Calculated properties

crystal, symmetry, case, functional, remark, top optical phonon [cm-1]
orthorhombic Al9Nb2Ti, Fmmm, 2.5 GPa, PBEsol, without LO-TO splitting, 392